Computed values

rhombohedral LiAgPb2Br6 [R3] / r²SCAN / r2SCAN gap without the coupling 3.38 eV
CaZnIn5 [P4/mmm] / r²SCAN / reflectance (450 nm) 71 % / reflectance (550 nm) 75 % / reflectance (633 nm) 79 % / reflectance (650 nm) 79 %